Calculated properties

Crystal, Symmetry, Case, Theory, Formation energy from the elements [eV atom⁻¹], lab value
As3PTeS4, "P-1, triclinic", -, r²SCAN+D4, -0.09, -
WON, P21/m, -, r²SCAN, -1.07, -
FeCl2·2H2O, Immm, -, r²SCAN+U+rVV10, -1.14, FeCl2(H2O)2 (C2/m): formation enthalpy -953.1 kJ/mol (298 K)
K2CuRhCl6, Fm-3m, no spin, HSEsol, -1.32, -
potassium hexachlorotantalate(V), "F-43m, cubic", -, r²SCAN, -1.80, -
CuPtSc, "Cmcm, orthorhombic", -, r²SCAN, -0.86, -
BaAg2(CN)4, I4/mmm, -, r²SCAN, -0.03, -
NiGe(OH)6, R3, -, r²SCAN+U+rVV10, -1.30, -
Ni3GeH, "Pm-3m, cubic", -, r²SCAN, -0.18, -
La2AsO2, "C2/m, monoclinic", -, HSE06, -2.82, -
IrMn3Lu2, "P63/mmc, hexagonal", -, r²SCAN, -0.44, -
V3B2O6, "Pnnm, orthorhombic", -, r²SCAN, -2.40, -
Cr2LiF6, "P-31c, trigonal", -, PBE, -2.58, -
Ca2MgMn2As2O2, R-3m, -, r²SCAN, -1.50, -
FeCoCs2S4, "Imm2, orthorhombic", -, r²SCAN+rVV10, -0.98, -
Sm3Lu3MoTe2, Pnma, -, r²SCAN, -0.58, -
Ga3CdLiSb4, "I222, orthorhombic", -, r²SCAN+rVV10, -0.23, -
CrLiNaO4, "Cmcm, orthorhombic", -, PBE, -2.00, -
InRuK2H6, "Fm-3m, cubic", -, r²SCAN, -0.10, -
indium(I) bromide, "Fm-3m, cubic", -, r²SCAN+rVV10, -0.67, InBr (Cmcm): formation enthalpy -175.3 kJ/mol (298.15 K)
BiKCl2F6, "C2/m, monoclinic", without spin polarization, r²SCAN, -1.92, -
Rh2VSb, I4/mmm, -, r²SCAN, -0.48, -
MoTaC, "Pca21, orthorhombic", -, r²SCAN, -0.43, -
Al8Pa, "I4/mmm, tetragonal", -, r²SCAN, -0.03, -
CuZr4S8, F-43m, -, PBE, -1.45, -
BiTlPo2, "P63/mmc, hexagonal", -, r²SCAN+rVV10, -0.21, -
ZrHfBr4, "P-6m2, hexagonal", -, r²SCAN+rVV10, -1.42, -
Ca3Co2O6, C2/c, -, r²SCAN+U, -2.36, -
Zr3Os3Si2B, P-62m, -, r²SCAN, -0.82, -
SrCu2Ge2, I4/mmm, -, r²SCAN, -0.40, -
ScOsSi, Pnma, -, r²SCAN, -0.83, -
yttrium borate, "Cmcm, orthorhombic", -, r²SCAN, -3.31, -